## In3Al2P5 (R3m), +1.6% uniaxial strain along [0001]
DFT (PBEsol) results
lattice constant a: 4.025 Å
lattice constant c: 50.35 Å
density: 3.902 g/cm³
mean distance to the nearest neighbour: 2.453 Å
shortest distance from Al to its first shell of neighbours: 2.374 Å
longest distance from Al to its first shell of neighbours: 2.439 Å

## Zn6SSe3Te2 (P3m1)
DFT-LDA results
hole mass (harmonic mean over directions): 0.230 m_e

## FeNbAs2Cl2 (P-6m2), (0001) in-plane biaxial strain of +2%, no out-of-plane cell relaxation
r²SCAN+rVV10 results
net magnetic moment: 0.4 μB/atom

## layered hexagonal aluminum nitride, biaxial ε∥ = +0.75%, (10-10) plane
SevenNet-l3i5 (machine-learned potential) results
energy relative to the unstrained cell: 0.905 meV/atom
mean in-plane stress, positive in tension: 1.943 GPa

## ordered Sc0.25In0.75N (Pm-3m)
DFT (PBE) results
lowest optical phonon at the zone centre (negative if imaginary): 110.7 cm⁻¹

## NaSc2FeO6 (R-3), in the NaLa2FeO6 lattice
DFT-LDA results
largest spin moment on one atom: 2.289 μB

## lead fluoride (P4_2/mnm)
DFT (r2SCAN) results
remark: doubtful: it includes the strain energy of another functional's geometry
formation energy: -2.5 eV/atom
experiment: PbF2 (phase not stated): formation enthalpy = -159 kcal/mol (298 K)

## AgBiCl4, two-dimensional structure, uniaxial Δa/a0 = +4% at fixed transverse dimensions, with a the shortest lattice vector
DFT-LDA results
remark: doubtful
hole mass (harmonic mean over directions): 1.297 m_e